When HgZnSe2 in P-4m2 is calculated with Stillinger-Weber (force field), the compression modulus is 58 GPa.
We ran PET-OMAD-S (machine-learned potential) on BaCuAl6 in P4/mmm and found that its compression modulus is 62 GPa.